(110) Cd<sub>2</sub>Se<sub>3</sub>Zn surface (Cmc2<sub>1</sub>, no. 36), 4.1 Å film by DFT-r2SCAN → surface energy 0.29 J/m2
(10-10) Ga<sub>3</sub>PtSn<sub>2</sub>Y<sub>3</sub> surface (P-62m, no. 189), 12.5 Å film by DFT-HSE06 (remark: doubtful: it includes the strain energy of another functional's geometry) → surface energy 0.72 J/m2
In (P4132), (001) surface, 8.1 Å film by SevenNet-l3i5 (machine-learned potential) → surface energy 0.27 J/m2 [experimental value: In (phase not stated): mean surface energy = 0.674 J/m² (high temperature, printed temperature unit doubtful)]
(010) CdS<sub>3</sub>TeZn<sub>3</sub> surface (Cm, no. 8), 4.0 Å film by PET-MAD-S 1.6+D3(BJ) (machine-learned potential) → surface energy 0.36 J/m2